* SrCd2As2 [No. 164], under uniaxial strain of +2% in the [1-100] direction: optB88-vdW energy relative to the unstrained structure 2.591 meV/atom, σ (uniaxial, tension positive) 1.565 GPa
* HfSnO4 [Cmmm], +1% uniaxial strain along [001]: PET-OMat-S (machine-learned potential) energy relative to the unstrained structure 1.278 meV/atom, σ (uniaxial, tension positive) 3.198 GPa
* SnSi4C5 [No. 156], under uniaxial strain of +1.5% in the [11-20] direction: PET-OMAD-S+D3(BJ) (machine-learned potential) energy relative to the unstrained structure 2.772 meV/atom, σ (uniaxial, tension positive) 5.338 GPa
* In2GaP3 [P3m1], +1% biaxial strain in the (0001) plane: MACE-MPA-0 (machine-learned potential) energy relative to the unstrained structure 2.053 meV/atom, ⟨σ∥⟩ (tension positive) 1.308 GPa
* PtNi7Ge2Si6 [Pm], +1.2% biaxial strain in the (010) plane: MACE-MPA-0 (machine-learned potential) energy relative to the unstrained structure 1.500 meV/atom, ⟨σ∥⟩ (tension positive) 1.550 GPa
* K3TaNb2O9 [No. 65], under uniaxial strain of -1% in the [010] direction: PBEsol energy relative to the unstrained structure 1.180 meV/atom, σ (uniaxial, tension positive) -2.772 GPa
* hexagonal Mg2Ni, under uniaxial strain of -3% in the [0001] direction: EAM (force field) (remark: doubtful: it relaxed to a cell whose proportions differ from the given one's by over 8%) energy relative to the unstrained structure 2.997 meV/atom, σ (uniaxial, tension positive) -1.675 GPa
* La4PbSb2 [No. 122], biaxially strained by +2.4% in the (001) plane, cell otherwise fixed: PBE energy relative to the unstrained structure 13.44 meV/atom, ⟨σ∥⟩ (tension positive) 2.481 GPa
* YScN2 [P4/mmm], +5.4% shear strain between [001] and [110]: WC energy relative to the unstrained structure 16.73 meV/atom, shear stress 7.696 GPa
* SnSi3O8 [No. 65], ε = +2.4% along [100], all other strain components zero: PET-MAD-S 1.6 (machine-learned potential) energy relative to the unstrained structure 8.317 meV/atom, σ (uniaxial, tension positive) 12.17 GPa
* SnSSe [No. 160], under uniaxial strain of -0.8% in the [1-100] direction: PBEsol energy relative to the unstrained structure 0.325 meV/atom, σ (uniaxial, tension positive) -0.502 GPa
* TiSiC2 [P3m1], +1.6% biaxial strain in the (0001) plane: PET-OMAD-S (machine-learned potential) energy relative to the unstrained structure 6.221 meV/atom, ⟨σ∥⟩ (tension positive) 5.157 GPa
* WCrSi4 [No. 65], (001) biaxial strain, ε = -0.8%: PET-OMAD-S (machine-learned potential) energy relative to the unstrained structure 2.674 meV/atom, ⟨σ∥⟩ (tension positive) -4.363 GPa
* W3Mo [No. 10], under uniaxial strain of -0.75% in the [100] direction: LDA (remark: doubtful) energy relative to the unstrained structure 1.143 meV/atom
* Hf4PtSi3 [No. 6], biaxially strained by +4.5% in the (001) plane, cell otherwise fixed: PET-OMat-S (machine-learned potential) energy relative to the unstrained structure 73.47 meV/atom, ⟨σ∥⟩ (tension positive) 13.19 GPa
* Al2SbAs [No. 160], (0001) biaxial strain, ε = -2.4%: WC (remark: doubtful: it includes the strain energy of another functional's geometry) energy relative to the unstrained structure 0.728 meV/atom
* TaVN2 [No. 44], under uniaxial strain of -1.5% in the [010] direction: PBEsol energy relative to the unstrained structure 5.812 meV/atom, σ (uniaxial, tension positive) -12.89 GPa
* calcite-type scandium orthoborate [No. 167], (11-20) biaxial strain, ε = -2%: CHGNet 0.3.0 (machine-learned potential) energy relative to the unstrained structure 6.065 meV/atom, ⟨σ∥⟩ (tension positive) -4.686 GPa
* Cd3MgZn2O6 [P31m], +1% uniaxial strain along [11-20]: MACE-MPA-0 (machine-learned potential) energy relative to the unstrained structure 0.382 meV/atom, σ (uniaxial, tension positive) 0.841 GPa
* YSc2InN4 [No. 119], (001) biaxial strain, ε = +0.75%: PBEsol energy relative to the unstrained structure 1.462 meV/atom, ⟨σ∥⟩ (tension positive) 2.666 GPa
* GeSiO4 [No. 20], (001) biaxial strain, ε = +1%: revPBE+D3 energy relative to the unstrained structure 0.571 meV/atom, ⟨σ∥⟩ (tension positive) 0.702 GPa
* W3Mo5 [No. 35], under uniaxial strain of +1.2% in the [100] direction: EAM (force field) energy relative to the unstrained structure 2.645 meV/atom, σ (uniaxial, tension positive) 4.460 GPa
* Al2ScInN4 [No. 10], under uniaxial strain of +2.4% in the [001] direction: r2SCAN energy relative to the unstrained structure 6.970 meV/atom, σ (uniaxial, tension positive) 9.169 GPa
* hafnium zirconate [No. 115], under uniaxial strain of +1.6% in the [110] direction: PET-OMat-S+D3(BJ) (machine-learned potential) energy relative to the unstrained structure 3.724 meV/atom, σ (uniaxial, tension positive) 6.688 GPa